Calculated properties

Q: What does HSE06 give for Zr₃Pt₂RhZn₃ [P6̄2m] (remark: doubtful: it includes the strain energy of another functional's geometry)?
A: The formation energy is -0.87 eV atom⁻¹.

Task: estimate the r2SCAN result for In₄P₂NSb [Pmm2].
Answer: formation energy -0.14 eV atom⁻¹

Task: estimate the rev-vdW-DF2 result for TlIn₃Br₄ [Cmmm].
Answer: formation energy -0.92 eV atom⁻¹

Q: What does PBEsol give for Ga₅PAsSb₃ [Imm2]?
A: The formation energy is -0.17 eV atom⁻¹.

Q: What does SCAN+rVV10 give for TaSe₂H [R3m]?
A: The formation energy is -0.78 eV atom⁻¹.

Task: estimate the SevenNet-0 (machine-learned potential) result for SrCaO2 [Pnma].
Answer: formation energy -2.78 eV atom⁻¹

Task: estimate the PBEsol result for SrAuSi [P6₃/mmc].
Answer: formation energy -0.66 eV atom⁻¹

Q: What does r²SCAN+rVV10 give for spinel CdIn2O4 [Fd-3m]?
A: The formation energy is -1.75 eV atom⁻¹.

Q: What does PBEsol give for YSi2Ge2 [P-3m1]?
A: The formation energy is -0.21 eV atom⁻¹.

Q: What does PBEsol give for NaGaIn2Br6 [R-3]?
A: The formation energy is -0.96 eV atom⁻¹.

Q: What does PET-OMAD-S (machine-learned potential) give for TaMoB₂ [Amm2]?
A: The formation energy is -0.73 eV atom⁻¹.

Task: estimate the MS-PBEl result for Hf₂RuCu [P4/mmm] (remark: doubtful: it includes the strain energy of another functional's geometry).
Answer: formation energy -0.47 eV atom⁻¹

Task: estimate the r2SCAN result for In₂Ga₅As₇ [R3m].
Answer: formation energy -0.41 eV atom⁻¹

Q: What does r²SCAN+rVV10 give for MgGeS₂ [P6₃mc]?
A: The formation energy is -0.85 eV atom⁻¹.

Task: estimate the MACE-MPA-0 (machine-learned potential) result for Ti₆Al₂C [P6̄2m].
Answer: formation energy -0.35 eV atom⁻¹

Task: estimate the r2SCAN result for Cs₃RbCl₄ [Cmmm].
Answer: formation energy -2.24 eV atom⁻¹